compound	system	functional	remark	result
free-standing (100) slab of monoclinic (P21/c) HfO$_2$ with 6 cation layers	without adsorbed species	HSE06 on r2SCAN+rVV10 geometries	not checked against measurements; the k-mesh can miss a band edge	IP (average of both sides) 8.27 eV; average electron affinity (EA) of the top and bottom surfaces 3.02 eV; theoretical energy gap (counting any surface states) 5.25 eV
free-standing (111) slab of monoclinic (P21/c) ZrO$_2$ with 3 cation layers	without adsorbed species	one-shot HSE06 on r2SCAN+rVV10 orbitals and geometries	not checked against measurements; the k-mesh can miss a band edge	IP (average of both sides) 7.81 eV; average electron affinity (EA) of the top and bottom surfaces 2.40 eV; theoretical energy gap (counting any surface states) 5.41 eV
a free-standing (001) film of 4 cation layers cut from polar orthorhombic (Pca21) Hf0.5Zr0.5O2	polar axis c, Hf and Zr in alternate planes, bare, faces named by its polarization as cut	one-shot HSE06 on r2SCAN+rVV10 orbitals and geometries	not checked against measurements; the film left that phase as it relaxed, and what it became depends on the search; the k-mesh can miss a band edge	IE (positive polar face) 8.11 eV; ionisation energy I of the surface with negative bound charge 8.11 eV; depth of the conduction band minimum below the vacuum level of the positive polar face 2.77 eV; EA of the negatively polarized surface 2.77 eV; theoretical energy gap (counting any surface states) 5.34 eV